Computed values

formula  space group  case  method  result
molybdenum disilicide  I4/mmm  cleavage fracture on a (001) plane decorated with P_Si substitutional defects, C11b structure with 2.44 P atoms per nm² (equivalently 1 per 4 2D primitive cells), neutral cell, separation between planes 1.33 Å apart, both cleavage faces terminated by Si  r2SCAN meta-GGA  decohesion energy without relaxation at a separation of 0.25 Å beyond the equilibrium interplanar spacing 0.393 J/m^2; decohesion energy without relaxation at a separation of 0.45 Å beyond the equilibrium interplanar spacing 1.008 J/m^2; decohesion energy without relaxation at a separation of 0.56 Å beyond the equilibrium interplanar spacing 1.380 J/m^2; decohesion energy without relaxation at a separation of 0.65 Å beyond the equilibrium interplanar spacing 1.685 J/m^2; decohesion energy without relaxation at a separation of 0.9 Å beyond the equilibrium interplanar spacing 2.484 J/m^2; decohesion energy without relaxation at a separation of 1.4 Å beyond the equilibrium interplanar spacing 3.598 J/m^2
Ru  P63/mmc  cleavage through a sheet of Al on Ru sites in the (0001) plane, 5.26 Al per nm² or 1 per 3 primitive cells of the plane, neutral cell, cut between atomic planes 2.13 Å apart  r2SCAN meta-GGA  decohesion energy without relaxation at a separation of 0.25 Å beyond the equilibrium interplanar spacing 0.429 J/m^2; decohesion energy without relaxation at a separation of 0.45 Å beyond the equilibrium interplanar spacing 1.087 J/m^2; decohesion energy without relaxation at a separation of 0.5 Å beyond the equilibrium interplanar spacing 1.263 J/m^2; decohesion energy without relaxation at a separation of 0.65 Å beyond the equilibrium interplanar spacing 1.787 J/m^2; decohesion energy without relaxation at a separation of 0.9 Å beyond the equilibrium interplanar spacing 2.578 J/m^2; decohesion energy without relaxation at a separation of 1.4 Å beyond the equilibrium interplanar spacing 3.701 J/m^2
cobalt disilicide  Fm-3m  cleavage fracture on a (111) plane decorated with Ge_Si substitutional defects, fluorite (C1) structure, 2.05 Ge atoms/nm², i.e. 1 per 4 primitive cells of the cleavage plane, no net charge in the cell, fracture between atomic planes separated by 1.53 Å, both surfaces terminated by Si  r2SCAN meta-GGA  decohesion energy without relaxation at a separation of 2.2 Å beyond the equilibrium interplanar spacing 3.063 J/m^2; unrelaxed cleavage energy at full separation 3.237 J/m^2